Compound; Space group; Case; Method; Formation energy from the elements [eV atom⁻¹]; experiment
Bi2Te2Se; R-3m; sheet, 1 layer; LDA; -0.22; -
3R-MoSe2; R3m; -; optB88-vdW; -0.66; MoSe2 (P63/mmc): formation enthalpy = -234.4 kJ/mol (298 K, fluorine combustion calorimetry)